First-principles data

With LAK on r2SCAN geometries, we obtain for a Zn atom (neighbours O at 1.91, 2.01, 2.02 and 2.12 Å; H at 1.79 Å; nearest metal In at 3.04 Å; 1.79 Å from the defect) at interstitial H (charge 0; as H on metal; nearest metals Zn at 1.8 Å, Zn at 1.8 Å, Zn at 3.4 Å, Zn at 3.4 Å and Ga at 3.5 Å) in underdense amorphous InGaZnO4 of density 5.53 g/cm³ (remark: a learned potential made the glass; the isotropic part lacks core polarization; this form is never the stable one in HSE06) an isotropic value of the ⁶⁷Zn hyperfine A tensor of -48.6 MHz, a zinc-67 principal hyperfine parameter A of smallest magnitude of -30.0 MHz, a ⁶⁷Zn hyperfine coupling Ayy (intermediate-magnitude principal value) of -51.3 MHz and a ⁶⁷Zn hyperfine principal value (largest in magnitude) of -64.5 MHz.